Simulation summary

DFT (r2SCAN) run on TiTaAlC (P-3m1) finished: formation energy = -0.73 eV per atom
DFT (PBEsol) run on Ti2InC MAX phase, (11-20) face, 4.7 Å thin film finished: density of states within about 0.2 eV of the Fermi level = 0.855 states/eV per atom
PBE+D3(BJ) run on NbSnS4 (P-3m1), Sb substituting for S (next to 3 Nb), 6.25% Sb finished: lattice constant a = 3.515 Å, lattice constant c = 11.54 Å, mean distance from the doped site to its 3 nearest neighbours = 2.854 Å, change in volume per atom = 1.239 %
DFT (PBEsol) run on tetragonal Cu2CdGeSe4, cobalt dopant on a copper site (Co_Cu), 1 in every 8 substituted finished: largest spin moment on one atom = 1.710 μB
AM05 run on spinel CdCr2S4 (Fd-3m), neutral Cr-on-Cd antisite, 28-atom cell, from the pure elements (remark: doubtful: it includes the strain energy of another functional's geometry) finished: formation energy = 1.04 eV
DFT (PBEsol) run on Mn3Fe4 (R-3m), (0001) face, 5.6 Å thin film (remark: doubtful) finished: mean distance to the nearest neighbour = 2.284 Å, distance between the film's outermost nuclei = 4.601 Å, shortest distance between two atoms = 2.272 Å
PBEsol+D3(BJ) run on Zn3S2Se (Imm2), (010) face, 11.6 Å thin film finished: surface energy = 0.88 J/m²
PBE+D3(BJ) run on LuLaTe6 (Amm2), freestanding sheet, N = 2 layers finished: density of states within about 0.2 eV of the Fermi level = 0.240 states/eV per atom
DFT (PBEsol) run on CaCd3, (111)-cut slab, ~13 Å thick, outermost Ca replaced by La finished: work function = 2.98 eV
DFT (LDA) run on α-cristobalite SiO2 (P41212), (001) surface, 12.4 Å film finished: ionization energy = 8.39 eV; vs lab value: SiO2 (amorphous): ionisation energy = 9.4 eV
DFT (r2SCAN) run on Sn3S2Se4 (P3m1), Nb substituting for Sn (site 2 of 3), 1 in 12 (remark: doubtful: it includes the strain energy of another functional's geometry) finished: substitution energy = -1.49 eV
DFT (PBE) run on wurtzite AlN (P6_3mc), neutral aluminum self-interstitial (Al_i), biaxially strained by +1% in the (0001) plane, cell of 36 atoms (remark: doubtful) finished: net spin moment of the cell = 0.938 μB